First-principles data

With r2SCAN meta-GGA, we obtain for the Au-Cu-Co-Sn compound AuCuCoSn in #40 a magnetic moment per atom of 0.40 μB per atom.
Calculations on the Ba-Mg-Au compound BaMg2Au2 in #139 (-0.75% uniaxial strain parallel to [001]) with v2-sregTM yield a density of states within about 0.2 eV of the Fermi energy of 0.473 states/eV per atom.
With HSE06 hybrid DFT, we obtain for WSTe in #10 a density of states within about 0.2 eV of the Fermi energy of 0.236 states/eV per atom.
Calculations on CsClF6 in R-3 with r2SCAN meta-GGA (remark: doubtful: two programs disagree under PBEsol) yield a refractive index at 193 nm of 2.100 and an imaginary refractive index (193 nm) of 0.015.